Simulation summary

Task: estimate the RPBE//rev-vdW-DF2 result for CH2OH adsorbed on Mo(110) precovered with 2.9 (CH3)3CN per nm² (1.75 nm² cell) (remark: the same calculation in rev-vdW-DF2 missed its lab check on clean surfaces; the clean surface's cell may differ in width).
Answer: change in adsorption energy from the clean surface (positive if weaker) 0.66 eV

Task: estimate the optB88-vdW//rev-vdW-DF2 result for CH<sub>3</sub> adsorbate on Ru(0001) predosed with 1.3 dmbd per square nanometre (1.59 nm² cell, dmbd: 2,3-dimethylbutadiene) (remark: the same calculation in rev-vdW-DF2 missed its lab check on clean surfaces; the clean surface's cell may differ in width).
Answer: change in adsorption energy from the clean surface (positive if weaker) 0.13 eV